Simulation summary

Calculations on the gas-phase reaction Mo(NEt2)6 + NH3 → Mo(NH2)(NEt2)5 + HNEt2 with ωB97M(2)//PBE0-D3(BJ) (remark: not checked against measurements; a species has a lower, rearranged form) yield a reaction enthalpy at 298 K of -8.0 kJ/mol.